Simulation summary

compound & space group & case & functional & remark & result \\
\hline
CH$_{3}$CH$_{2}$OH on the Ru(0001) surface at a p-cymene precoverage of 0.6 molecules nm⁻² & - & 1.59 nm² cell, cymene: p-cymene & r2SCAN+rVV10//rev-vdW-DF2 & the same calculation in rev-vdW-DF2 missed its lab check on clean surfaces & adsorption energy (negative if bound) -0.90 eV \\
m-zirconium(IV) oxide & - & nearest-neighbor Cl$_{\mathrm{O}}$–F$_{\mathrm{i}}$ pair, charge -1, spin 1/2, on the O site with 3 Zr at a mean 2.09 Å, about C1 symmetry, nucleus: Zr with 6 O at 2.12 to 2.30 Å and 1 Cl at 2.48 Å, with the most spin & r2SCAN on HSE06 geometries & - & net spin on the atom (in its Voronoi cell) 0.384 electrons \\
clean monoclinic HfO$_{2}$($\bar{1}$11) slab & - & O atom (in C3H5O2; bonded to C, and to Hf of the surface; one of 2 alike) of reacted EtCOOH (split into C3H5O2 (on Hf) and H (on O)), coverage 0.76 per nm² & r2SCAN ΔSCF on r2SCAN+rVV10 geometries & not checked against measurements; other products may be lower & core-level O 1s binding-energy shift (relative to O bonded to C in gaseous EtCOOH) -0.89 eV; initial-state part of the O 1s shift (relative to O bonded to C in gaseous EtCOOH) 0.89 eV; final-state (screening) part of the O 1s shift (relative to O bonded to C in gaseous EtCOOH) -1.78 eV \\
4H-SiC(11$\bar{2}$0) dosed from the pristine state to 14.9 adsorbed HF per nm² & - & 1.07 nm² cell & rev-vdW-DF2//r2SCAN+rVV10 & a rebuilt layer, which a real surface needn't reach; r2SCAN+rVV10 missed its lab check on level shifts & shift of the vacuum level from the unmodified surface (against the potential deep in the slab) 0.42 eV \\
N replacing O near the amorphous SiO$_{2}$/amorphous InGaZnO$_{4}$ interface (structural model 2) & - & 1.5 Å into the amorphous InGaZnO4 from interface 1 & TASK & one site in one model; a metastable level in HSE06; the glass itself may hold the carrier; the defect moves or rebonds away from this site; a nearby site is lower; a lower state of another sort isn't counted; includes a wider rearrangement of the stack; an unsure charge correction; the same calculation in HSE06 missed its lab check & transition level above valence band of amorphous InGaZnO4 (+4/+3) 2.32 eV \\
amorphous In-Zn-O with In:Zn = 5:1 & - & In atom (bonded to 6 O; 3.32 Å from the defect) at an O vacancy with one H 2.1 Å away (charge -1; as H on metal; the missing O was bonded to 3 In; the metals nearest to the vacant site are In at 1.7 Å, In at 1.8 Å, In at 2.2 Å, In at 3.6 Å and In at 3.9 Å) & DFT (r2SCAN) & such values missed their lab check, which had only other elements; a learned potential made the glass; the structure isn't a minimum in HSE06; metals trap two of the electrons, and in HSE06 such forms are almost never as stable as charge +1 & quadrupole coupling C_Q of ¹¹⁵In 279 MHz; field-gradient asymmetry η 0.88 \\
AlH(CH$_{3}$)$_{2}$_ad → AlH(CH$_{3}$)_ad + CH$_{3}$_ad on I-precovered Al$_{3}$Ti(110) (Al-term., 6.4 I_ad/nm²) & - & 1.4 nm² cell & rev-vdW-DF2 & the layer has a lower arrangement that the search missed; the surface itself rearranges; counts from the reactant's rearranged layer & Al-C distance in the transition state (breaking bond) 2.17 Å; magnitude of the transition state's imaginary frequency (rigid slab) 90 cm-1; net Bader charge on the adsorbate in the transition state -0.11 e; zero-point correction to the forward barrier -0.01 eV \\
(10$\bar{1}$0) LaCl$_{3}$ surface & - & reaction La(HCOO)2* + Cl* → La vacancy + LaCl(HCOO)2(g) at a top La atom (originally bonded to 8 Cl), 1.96 nm² cell & HSE06-D3(BJ)//r2SCAN+rVV10 & not checked against measurements & desorption energy of the etch product 5.08 eV \\
In-Ga-Zn oxide (amorphous, 1:2:1 metal atomic ratio) & - & Ga atom (bonded to 4 O; 3.64 Å from the defect) at an O vacancy (charge +2; the missing O was bonded to 1 In and 2 Ga; nearest metals Ga at 2.1 Å, Ga at 2.3 Å, In at 3.2 Å, In at 3.4 Å and Ga at 3.5 Å) & HSE06 on r2SCAN geometries & such values missed their lab check; a learned potential made the glass; the structure isn't a minimum in HSE06; includes a lasting rearrangement of the glass; the sign means little, as η is near 1 & quadrupole coupling C_Q of ⁷¹Ga 16.9 MHz \\
WO$_{3}$ (amorphous) & - & reaction W-O + H2S → W-SH + H-O of one molecule with one W-O bond, at one 1.81 Å bond picked as typical, with the attacked W bonded to 4 O, and the leaving O to 2 W at an angle of 124° to the bond, in the product & r2SCAN+rVV10 & a learned potential made the glass; its cells are open ones, with large voids; the attacked bond doesn't fully break & Bader charge of the attacked W 2.78 e; Bader charge of the leaving O -1.26 e; Bader charge of the molecule's S -0.33 e; Bader charge of the transferred H 0.68 e \\
wurtzite ZnO containing 16.7 at.% manganese relative to total cations & - & stress-free, one quasi-random Zn40Mn8O48 cell, lowest unconstrained path found for polarization reversal in 48 formula units & HSE06 on r2SCAN+rVV10 geometries & a structure has almost no gap, so the k-mesh may be too coarse; an electronic state is unsure & calculated band gap (at the transition state) 1.31 eV \\
Si3N4 on the polar faces of Al0.25Ga0.75N & - & interstitial H (charge -1; 5.1 Å into the Al0.25Ga0.75N from the interface at the metal face (0001) of Al0.25Ga0.75N; nearest its centre are H at 0.0 Å, Al at 1.8 Å and Ga at 1.9 Å) in a stack & PBEsol on HSE06 geometries & atoms' shifts narrowly missed their lab check; one small model of the interface & initial-state N 1s binding-energy shift caused by the defect (one atom 2.4 Å from the defect's centre, the higher in value of 2 sorts there) -0.53 eV; initial-state Ga 2p binding-energy shift caused by the defect (mean over 3 atoms 2.6 Å from the defect's centre) -0.34 eV; initial-state Ga 2p binding-energy shift caused by the defect (one atom 3.7 Å from the defect's centre) -0.45 eV; initial-state N 1s binding-energy shift caused by the defect (one atom 3.7 Å from the defect's centre) -0.35 eV; initial-state Al 2p binding-energy shift caused by the defect (one atom 3.7 Å from the defect's centre) -0.49 eV; initial-state Ga 2p binding-energy shift caused by the defect (one atom 3.8 Å from the defect's centre) -0.40 eV \\
In-Ga-Zn oxide (amorphous, 1:3:2 metal atomic ratio) & - & Ga atom (bonded to 5 O at 1.87 to 2.01 Å), defect-free, quenched sample 6 & DFT (r2SCAN) & such values missed their lab check; a learned potential made the glass & quadrupole coupling C_Q of ⁷¹Ga 9.2 MHz; field-gradient asymmetry η 0.80 \\
the reaction Cu(hfac)(vtms)* → Cu(CF3C(O)CC(CF3)O)(vtms)* + H* on Al-terminated θ-CuAl2(001) precovered with 13.7 H per nm² & - & 1.83 nm² cell, hfac: hexafluoroacetylacetonate, vtms: vinyltrimethylsilane, SiC5H12 & rev-vdW-DF2 & the barrier may be far too high, as the path may not begin at the reactant's lowest pose; the surface itself rearranges; the layer rearranges into a higher form than its reference, and a lower one may exist; may include a further rebuilding of the surface & C-H distance in the transition state (breaking bond) 1.60 Å; magnitude of the transition state's imaginary frequency (rigid slab) 1157 cm-1; net Bader charge on the adsorbate in the transition state -3.18 e; zero-point correction to the forward barrier -0.24 eV \\
the aqueous cleavage of the Si-N bond of Si(OH)2F-NHSiH3 (a cluster model of silicon nitride) by H2F3⁻ & - & 3 further explicit waters, etchant at 1 mol/L, associative path & PBE0-D3(BJ)/SMD//B3LYP-D4 & this method missed its lab check & Gibbs energy of the reactant complex relative to the separated reactants (25 °C) -1.5 kJ/mol; Gibbs energy of the first transition state relative to the separated reactants (Si-F forms and H transfer, 25 °C) 48.7 kJ/mol; Gibbs energy of the intermediate relative to the separated reactants (adduct, 25 °C) -6.7 kJ/mol; Gibbs energy of the second transition state relative to the separated reactants (Si-N breaks, 25 °C) -0.5 kJ/mol; Gibbs energy of the product complex relative to the separated reactants (25 °C) -39.7 kJ/mol \\
MoHCp2Cl adsorbed on Mo(110) & - & - & rev-vdW-DF2 & an adsorbate's ring lies on the surface, and has nearly left its metal; some starts fell apart, so it may be short-lived & Mo-Cl bond length within the adsorbate 2.46 Å; Mo-H bond length within the adsorbate 1.86 Å \\
Cu at the Σ3 (112)[1-10] symmetric tilt grain boundary (coherent twin) in bcc W & - & substituting for W, 1.36 solute atoms per nm² & r2SCAN + Landauer transport & this method missed its lab check on pure metals' clean boundaries; the functionals differ widely on the added resistance; may not be converged & specific resistance added to the clean boundary's 0.143 fΩ m²; specific resistance 1.14 fΩ m²; mean electron reflection probability 48.8 %; Landauer conductance per area 0.4290 ×10¹⁵ S/m² \\
the gas-phase dissociative electron attachment e⁻ + IrCp(vtms)(CO) → Ir(vtms)(CO) + Cp⁻ & - & vtms: vinyltrimethylsilane & ωB97M-V//ωB97X-D3(BJ) & not checked against measurements & thermochemical threshold energy at 0 K 2.24 eV \\
MgO & Fm-3m & Al on Mg's site next to Na on Mg's site, charge 0, atom: Al with 6 O at 1.94 to 2.01 Å, part of the defect & PBEsol ΔSCF on r2SCAN geometries & such values missed their lab check, which had only other elements & core-level Al 2p binding-energy shift (relative to Al on Mg's site at charge +1) -0.41 eV \\
a shorted capacitor of wurtzite AlN (0001) between Pt(111) electrodes & - & 8 cation planes thick, fcc Pt strained to fit the film, single domain, with 1/3 O added for each outermost cation at its top interface, polarized toward the top interface & LDA on r2SCAN+rVV10 geometries & not checked against measurements; an electrode reconstructed; an interface reacted; an electrode reconstructed in the reference capacitor; includes any change in the interface's reconstruction & energy change from the stoichiometric interface (relative to O2 at 0 K, uncorrected) -2.00 eV per O added \\
planar-constrained hexagonal h-ZnO doped with Ga on 4.17% of cation sites and charge-balanced by 2.08% cation vacancies & - & stress-free, one quasi-random Zn45Ga2O48 cell & DFT-PBEsol & not checked against measurements & energy relative to the wurtzite phase 105.9 meV per formula unit \\
a single Ag adatom at an A step (with a square microfacet) of Ir(111) & - & - & transition-state theory on r2SCAN+rVV10 & this method missed its lab check on barriers & rate per path of hopping along the step's foot (25 °C) 1.5e+06 s⁻¹; rate per path of hopping along the step's foot (100 °C) 2.8e+07 s⁻¹; rate per path of hopping along the step's foot (250 °C) 7.9e+08 s⁻¹; rate per path of hopping along the step's foot (400 °C) 5e+09 s⁻¹ \\
amorphous Ga-Zn-O with Ga:Zn = 1:1 & - & Zn atom (with a share of the trapped electrons; neighbours O at 1.96, 2.10 and 2.13 Å; nearest metal Ga at 2.59 Å; 1.66 Å from the defect) at an O vacancy (charge 0; the missing O was bonded to 2 Ga and 1 Zn; nearest metals Ga at 1.6 Å, Zn at 1.7 Å, Ga at 2.8 Å, Zn at 3.0 Å and Ga at 3.2 Å) & HSE06 ΔSCF on r2SCAN geometries & not checked against measurements; a learned potential made the glass & core-level Zn 2p binding-energy shift (relative to its element's mean in the defect-free film) -0.01 eV \\
clean Si$_{0.5}$Ge$_{0.5}$(001)-(2×1) surface, pseudomorphically strained to Si (−2.0% strain) & - & reaction S (adatom) + Si (top layer) → S (top layer) + Si (adatom) (an adatom's exchange into the top layer), 2.36 nm² cell & HSE06-D3(BJ)//r2SCAN+rVV10 & not checked against measurements; one random arrangement of the alloy & reaction energy 0.55 eV \\
In-Ga-Zn oxide (amorphous, 2:1:3 metal atomic ratio) & - & O atom (bonded to 1 In and 3 Zn; 3.49 Å from the defect) at interstitial H (charge +1; as a hydroxyl; nearest metals In at 2.5 Å, Zn at 2.6 Å, In at 2.6 Å, Zn at 2.7 Å and Zn at 2.8 Å) & DFT (r2SCAN) & such values missed their lab check; a learned potential made the glass & quadrupole coupling C_Q of ¹⁷O 2.24 MHz; field-gradient asymmetry η 0.09 \\
the reaction Al(CH3)2(Cp)* → Al(CH3)2* + (Cp)* on Al/Ni-terminated NiAl(110) & - & - & rev-vdW-DF2 & this method missed its lab check; an adsorbate's ring lies on the surface, and has nearly left its metal; no saddle was found on the path & energy of the proposed path's top above the adsorbed reactant 0.05 eV \\
mono-F-terminated Si(111), one F per top-layer Si & - & etch step (*Si)3SiF + NF3(g) → (*Si)2SiF2 + *Si(NF2) (NF3 breaking the Si-Si back bond), 1.15 nm² cell & HSE06-D3(BJ)//r2SCAN+rVV10 & r2SCAN+rVV10 missed its lab check on barriers; a lower path may exist; a structure isn't fully relaxed; the path was followed in a higher electronic state; the saddle covers only part of the step & transition-state energy (relative to the separated reactants) 0.96 eV \\
cubic yttrium sesquioxide & - & nearest-neighbor Hf$_{\mathrm{Y}}$–Si$_{\mathrm{Y}}$ pair, charge -1, C1 symmetry, local vibrational mode: the 2nd highest of 2 found about its light atoms, mainly a stretch of O-Si & PBEsol at r2SCAN's lattice & its lab check passed, but had no case like this & harmonic wavenumber 671 cm-1 \\
a bilayer of GaSe-type GaInS2 (S-In-Ga-S from the bottom) on ZrS2 in AbC BccB stacking & - & sites lettered from the bottom, anions in capitals, strained to a common lattice & optB86b-vdW & not checked against measurements & calculated band gap 1.16 eV \\
interstitial O near the interface of Al2O3 on GaN(0001) & - & 0.0 Å into the GaN from interface 2, the N face, (000-1), of GaN against Al2O3, bonded to 3 Ga at charge +2, bonded to 3 Al at charge -2 & HISS & one site in one model; a metastable level in HSE06; includes a wider rearrangement of the stack; the defect moves or rebonds away from this site; its depth differs with its charge; the same calculation in HSE06 missed its lab check & transition level above valence band of GaN (+2/+1) 2.10 eV; transition level above valence band of GaN (+1/0) 1.37 eV \\
shorted metal-ferroelectric-metal structure of Pca2_1 Hf$_{0.5}$Zr$_{0.5}$O$_{2}$(001) with Mo(110) as top and bottom electrodes & - & 8 cation planes thick, ordered alloy, bcc Mo strained to fit the film, abrupt single-domain model, polarization counted from cubic fluorite, with Zn in place of all the outermost cations and 1 O removed for each outermost cation at its top interface, polarized away from the top interface & r2SCAN+rVV10 & not checked against measurements & out-of-plane zero-field polarization of the structure in the film's middle (counted from cubic fluorite) 47.0 μC/cm²; electric displacement field in the film's middle 44.3 μC/cm²; out-of-plane strain in the film's middle (relative to the bulk at the same in-plane lattice) 0.2 %; mean out-of-plane polar cation-anion offset in the bulk 0.29 Å \\
W(CO)$_{6}$(ads) on bare β-phase Si$_{3}$N$_{4}$(0001) & - & coverage 0.67 per nm², intact & HSE06-D3//r2SCAN+rVV10 & not checked against measurements; the surface is metastable, as it has a lower form & adsorption energy (negative if bound) -5.61 eV \\